Simulation summary

GW (G₀W₀@PBE) gives rock salt RbF (Fm-3m) a computed energy band gap of 9.00 eV. When it is measured, the band gap is 10.3 eV (rock salt, mostly low-temperature values).
DFT (PBEsol) gives SrCa2NBi (P4/mmm) a bulk modulus B of 55 GPa.